Computed values

When an Al atom (in AlCl2; bonded to 2 Cl, and to N and Ti of the surface) of the adsorbed product of the step AlCl3 → AlCl2* + Cl* on clean (100) surface of TiN (adsorbed at an areal density of 0.86/nm²) is calculated with RPBE ΔSCF on r2SCAN+rVV10 geometries (remark: its lab check passed, but had no case like this; its calibration, in a metal, may not carry over; the product may have lower forms), the core-level Al 2p3/2 binding energy (from the Fermi level, calibrated to one measured line) is 73.46 eV.

When an Al atom (in C2H8AlN2; bonded to N and C, and to 2 N of the surface) of the adsorbed product of the step N-AlEt2* + N2H4 → N-AlEt(NHNH2)* + C2H6 (earlier: AlEt3 monomer binds at N-H and loses Et as C2H6) on AlN(10-10), with one NH2 on each top Al and one H on each top N (coverage 1.08 per nm²) is calculated with HSE06 ΔSCF on r2SCAN+rVV10 geometries (remark: its lab check passed, but had no case like this; its calibration, in a metal, may not carry over; the product may have lower forms), the core-level Al 2p3/2 binding energy (from the vacuum level of the adsorbate-free surface, calibrated to one measured line) is 77.15 eV.

When a surface Al atom (bonded to 5 O, and to F of the adsorbate; 1.6 Å below the adsorbate-free surface's top heavy atom) beside reacted HF (split into F (on Al) and H (on O)) on hydroxylated α-Al₂O₃(11̄02) surface with 4.1 terminal and 4.1 bridging OH groups per nm² (adsorbed at an areal density of 0.82/nm²) is calculated with HSE06 ΔSCF on r2SCAN+rVV10 geometries (remark: its lab check passed, but had no case like this; its calibration, in a metal, may not carry over; other products may be lower), the core-level Al 2p3/2 binding energy (from the vacuum level of the adsorbate-free surface, calibrated to one measured line) is 79.30 eV.

When an Al atom (bonded to 2 C and Cl, and to O of the surface) of intact adsorbed AlMe2Cl on bare m-HfO₂(001) surface (adsorbed at an areal density of 0.95/nm²) is calculated with HSE06 ΔSCF on r2SCAN+rVV10 geometries (remark: its lab check passed, but had no case like this; the surface is metastable, as it has a lower form; its calibration, in a metal, may not carry over; a bond of the surface opens), the core-level Al 2p3/2 binding energy (from the vacuum level of the adsorbate-free surface, calibrated to one measured line) is 78.56 eV.

We ran r2SCAN ΔSCF on r2SCAN+rVV10 geometries on an Al atom (bonded to 2 C and 2 Cl) of intact adsorbed [AlMe2Cl]2 on hydroxylated α-cristobalite SiO₂(101) (single silanols, 4.9 OH/nm²) (adsorbed at an areal density of 0.61/nm²) (remark: its lab check passed, but had no case like this; partly dissociated, with a bond stretched by over 18%; its calibration, in a metal, may not carry over) and found that its core-level Al 2p3/2 binding energy (from the vacuum level of the adsorbate-free surface, calibrated to one measured line) is 79.25 eV.

When an Al atom (in C4H10AlO; bonded to O and C, and to 2 Pt of the surface) of the adsorbed product of the step AlMe2(OiPr) → AlMe(OiPr)* + Me* on bare Pt(111) (coverage 0.94 per nm²) is calculated with RPBE ΔSCF on r2SCAN+rVV10 geometries (remark: its lab check passed, but had no case like this; the program warned about the relaxation's electronic state; its calibration, in a metal, may not carry over; the product may have lower forms), the core-level Al 2p3/2 binding energy (from the Fermi level, calibrated to one measured line) is 72.48 eV.

We ran PBEsol ΔSCF on r2SCAN+rVV10 geometries on an Al atom (in AlCl; bonded to Cl, and to 3 O of the surface) of the adsorbed product of the step O-H* + O-AlMeCl* → (O)2AlCl* + CH4 (earlier: AlMe2Cl monomer binds at O-H and loses Me as CH4) on a-InGaZnO₄ with OH coverage of 6.9 nm⁻² (adsorbed at an areal density of 0.86/nm²) (remark: its lab check passed, but had no case like this; one small patch, and a learned potential made the glass; the surface is metastable, as it has a lower form; its calibration, in a metal, may not carry over; the product may have lower forms) and found that its core-level Al 2p3/2 binding energy (from the vacuum level of the adsorbate-free surface, calibrated to one measured line) is 78.24 eV.

We ran RPBE ΔSCF on r2SCAN+rVV10 geometries on a surface Al atom (bonded to 9 Al, and to Cl and Ta of the adsorbate; 0.2 Å above the adsorbate-free surface's top heavy atom) beside intact adsorbed TaCl5 on clean Al(111) surface (adsorbed at an areal density of 0.91/nm²) (remark: its lab check passed, but had no case like this) and found that its core-level Al 2p3/2 binding energy (from the Fermi level, calibrated to one measured line) is 72.75 eV and its core-level Al 2p3/2 binding-energy shift (relative to the substrate's own line) is 0.11 eV.

When an Al atom (bonded to 3 Ru of the surface) of the adsorbed product of the step AlMe2* → AlMe* + Me* (earlier: AlMe3 monomer dissociates at its bond to Me) on clean Ru(0001) surface (adsorbed at an areal density of 0.99/nm²) is calculated with r2SCAN ΔSCF on r2SCAN+rVV10 geometries (remark: its lab check passed, but had no case like this; one Me had left the Al atom beforehand, which the equation doesn't show; its calibration, in a metal, may not carry over; the product may have lower forms), the core-level Al 2p3/2 binding energy (from the Fermi level, calibrated to one measured line) is 71.93 eV.

When an Al atom (in C2H6Al; bonded to 2 C, and to 2 O of the surface) of the adsorbed product of the step O-H* + AlMe3 → O-AlMe2* + CH4 on hydroxylated cubic bixbyite Y₂O₃(111) (3.1 bridging OH/nm²) (adsorbed at an areal density of 0.52/nm²) is calculated with r2SCAN ΔSCF on r2SCAN+rVV10 geometries (remark: its lab check passed, but had no case like this; its calibration, in a metal, may not carry over; the product may have lower forms), the core-level Al 2p3/2 binding energy (from the vacuum level of the adsorbate-free surface, calibrated to one measured line) is 76.59 eV.

When an Al atom (in C4H10Al; bonded to 2 C, and to 2 F of the surface) of reacted AlEt3 (split into C4H10AlF (with F from the slab, on F) and C2H5 (on Si)) on fluorine-passivated Si(100)-2×1 surface with a single F on every dimer atom (adsorbed at an areal density of 0.85/nm²) is calculated with PBEsol ΔSCF on r2SCAN+rVV10 geometries (remark: its lab check passed, but had no case like this; its calibration, in a metal, may not carry over; other products may be lower), the core-level Al 2p3/2 binding energy (from the vacuum level of the adsorbate-free surface, calibrated to one measured line) is 79.31 eV.